First-principles data

Crystal & Symmetry & System & Method & Remark & Result \\
\hline
alpha-Al2O3 & - & (La_Al–Si_Al) defect complex, net charge +1 e & DFT (r2SCAN) & such values missed their lab check & O 1s ΔBE (initial state, defective minus perfect crystal, 3-atom average at 1.5 Å from the defect center) 0.51 eV; O 1s ΔBE (initial state, defective minus perfect crystal, 3-atom average at 2.8 Å from the defect center) -0.04 eV; O 1s ΔBE (initial state, defective minus perfect crystal, 3-atom average at 2.9 Å from the defect center) 0.73 eV; O 1s ΔBE (initial state, defective minus perfect crystal, 2-atom average at 3.5 Å from the defect center) 0.52 eV; O 1s ΔBE (initial state, defective minus perfect crystal, 3-atom average at 4.2 Å from the defect center) 0.60 eV \\
hafnon (HfSiO4) & - & (P_Si–V_Si) defect complex, net charge -3 e & DFT (r2SCAN) & such values missed their lab check & O 1s initial-state CLS (binding-energy scale, perfect-crystal reference) of one atom at a distance of 1.4 Å from the defect centre -1.77 eV; O 1s initial-state CLS (binding-energy scale, perfect-crystal reference) of one atom at a distance of 1.5 Å from the defect centre -1.87 eV; O 1s initial-state CLS (binding-energy scale, perfect-crystal reference) of one atom at a distance of 1.7 Å from the defect centre -1.79 eV; O 1s initial-state CLS (binding-energy scale, perfect-crystal reference) of one atom at a distance of 2.4 Å from the defect centre -1.82 eV; oxygen 1s initial-state chemical shift in binding energy, referenced to the perfect lattice and averaged over the 2 atoms in the lower-valued of 2 distinct sets lying 2.6 Å from the centre of the defect -1.85 eV; initial-state O 1s core-level shift (CLS, binding-energy scale) from pristine bulk for one atom in the shell 2.6 Å from the defect center, higher in value of the shell's 2 site classes 0.19 eV \\
monoclinic ZrO2 & - & (F_O–Si_Zr) defect complex, net charge -1, at the O lattice position having 4 Zr atoms 2.15 to 2.27 Å away & DFT (r2SCAN) & such values missed their lab check & initial-state O 1s core-level shift (CLS, binding-energy scale) from pristine bulk for one atom in the shell 3.2 Å from the defect center, higher in value of the shell's 2 site classes -0.06 eV; O 1s initial-state CLS (binding-energy scale, perfect-crystal reference) of one atom at a distance of 3.4 Å from the defect centre -0.18 eV; O 1s initial-state CLS (binding-energy scale, perfect-crystal reference) of one atom at a distance of 3.5 Å from the defect centre -0.18 eV; O 1s initial-state CLS (binding-energy scale, perfect-crystal reference) of one atom at a distance of 3.7 Å from the defect centre -0.19 eV; O 1s initial-state CLS (binding-energy scale, perfect-crystal reference) of one atom at a distance of 4.9 Å from the defect centre -0.25 eV; O 1s initial-state CLS (binding-energy scale, perfect-crystal reference) of one atom at a distance of 5.3 Å from the defect centre -0.27 eV \\
InGaZnO4 & P2/m & Sb on Ga's site, Ga and Zn ordered in rows, charge 0 & DFT (r2SCAN) & such values missed their lab check & O 1s initial-state CLS (binding-energy scale, perfect-crystal reference) of one atom at a distance of 2.0 Å from the defect centre 0.37 eV; O 1s binding energy shift from the defect-free crystal in the initial-state approximation, for one atom 2.1 Å from the defect centre (lower value of 2 site types at this distance) -0.23 eV; initial-state O 1s core-level shift (CLS, binding-energy scale) from pristine bulk for one atom in the shell 2.1 Å from the defect center, higher in value of the shell's 2 site classes 0.19 eV; O 1s initial-state CLS (binding-energy scale, perfect-crystal reference) of one atom at a distance of 2.2 Å from the defect centre -0.25 eV; O 1s initial-state CLS (binding-energy scale, perfect-crystal reference) of one atom at a distance of 2.3 Å from the defect centre 0.25 eV; O 1s initial-state CLS (binding-energy scale, perfect-crystal reference) of one atom at a distance of 3.6 Å from the defect centre -0.03 eV \\
HfZrO4 & Pc & Sr on Hf's site next to Sr on Hf's site, polar orthorhombic phase, Hf and Zr in alternate (001) planes, charge -2 & DFT (r2SCAN) & such values missed their lab check & O 1s initial-state CLS (binding-energy scale, perfect-crystal reference) of one atom at a distance of 3.0 Å from the defect centre -0.77 eV; O 1s initial-state CLS (binding-energy scale, perfect-crystal reference) of one atom at a distance of 3.1 Å from the defect centre -0.76 eV; O 1s initial-state CLS (binding-energy scale, perfect-crystal reference) of one atom at a distance of 3.5 Å from the defect centre -0.14 eV; O 1s initial-state CLS (binding-energy scale, perfect-crystal reference) of one atom at a distance of 3.6 Å from the defect centre -0.64 eV; O 1s initial-state CLS (binding-energy scale, perfect-crystal reference) of one atom at a distance of 3.9 Å from the defect centre -0.61 eV; O 1s initial-state CLS (binding-energy scale, perfect-crystal reference) of one atom at a distance of 4.0 Å from the defect centre -0.48 eV \\
A-type La2O3 & - & (F_O–Zr_La) defect complex, q = +2, O site (6 × La, 2.73 Å) & DFT (r2SCAN) & such values missed their lab check & O 1s initial-state CLS (binding-energy scale, perfect-crystal reference) of one atom at a distance of 3.6 Å from the defect centre 0.22 eV; O 1s initial-state CLS (binding-energy scale, perfect-crystal reference) of one atom at a distance of 4.2 Å from the defect centre 0.19 eV; O 1s initial-state CLS (binding-energy scale, perfect-crystal reference) of one atom at a distance of 4.3 Å from the defect centre 0.18 eV \\
monoclinic HfO2 & - & (S_O–Zr_Hf) defect complex, net charge 0, at the O lattice position having 3 Hf atoms 2.04 to 2.14 Å away & DFT (r2SCAN) & such values missed their lab check & O 1s initial-state CLS (binding-energy scale, perfect-crystal reference) of one atom at a distance of 3.3 Å from the defect centre -0.01 eV; O 1s ΔBE (initial state, defective minus perfect crystal, 2-atom average at 3.5 Å from the defect center) -0.10 eV; O 1s initial-state CLS (binding-energy scale, perfect-crystal reference) of one atom at a distance of 3.7 Å from the defect centre 0.13 eV; O 1s initial-state CLS (binding-energy scale, perfect-crystal reference) of one atom at a distance of 3.8 Å from the defect centre 0.14 eV; O 1s binding energy shift from the defect-free crystal in the initial-state approximation, for one atom 3.9 Å from the defect centre (lower value of 2 site types at this distance) -0.19 eV; initial-state O 1s core-level shift (CLS, binding-energy scale) from pristine bulk for one atom in the shell 3.9 Å from the defect center, higher in value of the shell's 2 site classes 0.02 eV \\
β-Ga2O3 & - & S_O, net charge +4, at the O lattice position having 3 Ga atoms 1.84 to 1.94 Å away & DFT (r2SCAN) & such values missed their lab check; metastable, as the same atoms form a lower defect & O 1s initial-state CLS (binding-energy scale, perfect-crystal reference) of one atom at a distance of 2.0 Å from the defect centre 3.64 eV; O 1s initial-state CLS (binding-energy scale, perfect-crystal reference) of one atom at a distance of 2.1 Å from the defect centre 3.23 eV; O 1s initial-state CLS (binding-energy scale, perfect-crystal reference) of one atom at a distance of 2.7 Å from the defect centre 1.73 eV; O 1s initial-state CLS (binding-energy scale, perfect-crystal reference) of one atom at a distance of 2.8 Å from the defect centre 1.49 eV; O 1s initial-state CLS (binding-energy scale, perfect-crystal reference) of one atom at a distance of 2.9 Å from the defect centre 1.42 eV; O 1s initial-state CLS (binding-energy scale, perfect-crystal reference) of one atom at a distance of 3.0 Å from the defect centre 1.26 eV \\
rutile GeO2 & - & (Si_Ge–Si_Ge) defect complex, net charge 0 e & DFT (r2SCAN) & such values missed their lab check & O 1s initial-state CLS (binding-energy scale, perfect-crystal reference) of one atom at a distance of 0.7 Å from the defect centre -0.18 eV; oxygen 1s initial-state chemical shift in binding energy, referenced to the perfect lattice and averaged over the 2 atoms in the lower-valued of 2 distinct sets lying 2.1 Å from the centre of the defect -0.09 eV; initial-state O 1s core-level shift (CLS, binding-energy scale) from pristine bulk for one atom in the shell 2.1 Å from the defect center, higher in value of the shell's 2 site classes -0.03 eV; O 1s ΔBE (initial state, defective minus perfect crystal, 2-atom average at 2.5 Å from the defect center) -0.10 eV; Ge 2p ΔBE (initial state, defective minus perfect crystal, 2-atom average at 2.6 Å from the defect center) 0.05 eV; O 1s ΔBE (initial state, defective minus perfect crystal, 3-atom average at 2.8 Å from the defect center) -0.06 eV \\
bixbyite Y2O3 & - & (F_O–Ge_Y) defect complex, net charge +2, at the Y lattice position having 6 O atoms 2.25 to 2.33 Å away & DFT (r2SCAN) & such values missed their lab check & O 1s initial-state CLS (binding-energy scale, perfect-crystal reference) of one atom at a distance of 1.9 Å from the defect centre 1.57 eV; O 1s binding energy shift from the defect-free crystal in the initial-state approximation, for one atom 2.0 Å from the defect centre (lower value of 2 site types at this distance) 1.51 eV; initial-state O 1s core-level shift (CLS, binding-energy scale) from pristine bulk for one atom in the shell 2.0 Å from the defect center, higher in value of the shell's 2 site classes 1.57 eV; O 1s initial-state CLS (binding-energy scale, perfect-crystal reference) of one atom at a distance of 3.2 Å from the defect centre 1.57 eV; O 1s binding energy shift from the defect-free crystal in the initial-state approximation, for one atom 3.4 Å from the defect centre (lower value of 2 site types at this distance) 0.07 eV; initial-state O 1s core-level shift (CLS, binding-energy scale) from pristine bulk for one atom in the shell 3.4 Å from the defect center, higher in value of the shell's 2 site classes 0.54 eV \\
ZrSiO4 & I41/amd & La on Zr's site next to a vacancy of O, charge +1 & DFT (r2SCAN) & such values missed their lab check & O 1s initial-state CLS (binding-energy scale, perfect-crystal reference) of one atom at a distance of 2.3 Å from the defect centre 0.14 eV; O 1s ΔBE (initial state, defective minus perfect crystal, 2-atom average at 2.5 Å from the defect center) -0.09 eV; O 1s ΔBE (initial state, defective minus perfect crystal, 2-atom average at 2.6 Å from the defect center) -0.23 eV; O 1s ΔBE (initial state, defective minus perfect crystal, 2-atom average at 3.2 Å from the defect center) 0.46 eV; oxygen 1s initial-state chemical shift in binding energy, referenced to the perfect lattice and averaged over the 2 atoms in the lower-valued of 2 distinct sets lying 3.3 Å from the centre of the defect -0.15 eV; initial-state ΔEB(O 1s) w.r.t. perfect crystal (avg. of 2 atoms at r = 3.3 Å from defect center, higher-valued of 2 site types at this r) 0.18 eV \\
cubic Sc2O3 & - & (V_Sc–H_i) defect complex, net charge 0, at the Sc lattice position having 6 O atoms 2.08 to 2.16 Å away & DFT (r2SCAN) & such values missed their lab check & initial-state O 1s core-level shift (CLS, binding-energy scale) from pristine bulk for one atom in the shell 3.7 Å from the defect center, higher in value of the shell's 2 site classes 0.03 eV; O 1s initial-state CLS (binding-energy scale, perfect-crystal reference) of one atom at a distance of 4.8 Å from the defect centre 2.79 eV \\
rhombohedral LaAlO3 & R-3c & Ca on La's site, charge -1 & DFT (r2SCAN) & such values missed their lab check & O 1s ΔBE (initial state, defective minus perfect crystal, 3-atom average at 2.5 Å from the defect center) -0.29 eV; O 1s ΔBE (initial state, defective minus perfect crystal, 6-atom average at 2.7 Å from the defect center) -0.22 eV; O 1s ΔBE (initial state, defective minus perfect crystal, 3-atom average at 2.9 Å from the defect center) -0.18 eV \\
anatase TiO2 & I41/amd & Al on Ti's site next to Y on Ti's site, charge 0 & DFT (r2SCAN) & such values missed their lab check & O 1s initial-state CLS (binding-energy scale, perfect-crystal reference) of one atom at a distance of 3.6 Å from the defect centre 0.02 eV; O 1s initial-state CLS (binding-energy scale, perfect-crystal reference) of one atom at a distance of 4.1 Å from the defect centre -0.16 eV; O 1s initial-state CLS (binding-energy scale, perfect-crystal reference) of one atom at a distance of 5.9 Å from the defect centre 0.45 eV \\
tetragonal TiSrO3 & I4/mcm & Ag_Ti, net charge +1 e & DFT (r2SCAN) & such values missed their lab check; metastable, as the same atoms form a lower defect & O 1s ΔBE (initial state, defective minus perfect crystal, 6-atom average at 2.0 Å from the defect center) 0.68 eV; O 1s ΔBE (initial state, defective minus perfect crystal, 2-atom average at 4.5 Å from the defect center) 0.14 eV \\
bixbyite In2O3 & - & (Hf_In–Zn_In) defect complex, 0 charge state, on two indium sites, one coordinated by 6 O at 2.13 to 2.23 Å and the other by 6 O at 2.18 Å & DFT (r2SCAN) & such values missed their lab check & O 1s initial-state CLS (binding-energy scale, perfect-crystal reference) of one atom at a distance of 3.5 Å from the defect centre -0.33 eV; O 1s initial-state CLS (binding-energy scale, perfect-crystal reference) of one atom at a distance of 3.6 Å from the defect centre -0.33 eV; O 1s initial-state CLS (binding-energy scale, perfect-crystal reference) of one atom at a distance of 3.7 Å from the defect centre 0.05 eV \\